Calculated properties

According to DFT (r2SCAN), ZrRh2 in P6_3/mmc, #194 has a density of states within about 0.2 eV of the Fermi level of 0.517 states/eV per atom, a Drude plasma energy (mean over directions) of 3.620 eV, a Drude plasma energy (in the basal plane) of 3.195 eV, a Drude plasma energy (along c) of 4.349 eV, a resistivity times mean free path, ρλ (mean over directions) of 16.27 10⁻¹⁶ Ω m² and a resistivity times mean free path, ρλ (in the basal plane) of 23.78 10⁻¹⁶ Ω m².
At the DFT (r2SCAN) level, ordered InP0.6As0.2Sb0.2 in Cm, #8 (+0.75% equibiaxial strain in (001)) shows a volume of 28.2 Å³/atom.
According to r2SCAN+D3(BJ), ordered HfS1.5Se0.5 in Pm, #6 (-1.5% equibiaxial strain in (100)) has an energy relative to the unstrained cell of 5.639 meV/atom and a mean in-plane stress, positive in tension of -2.670 GPa.
At the r2SCAN+rVV10+SOC level, ZrPt2S2Te4 in P3m1, #156 (+0.75% equibiaxial strain in (0001)) shows a volume of 24.3 Å³/atom.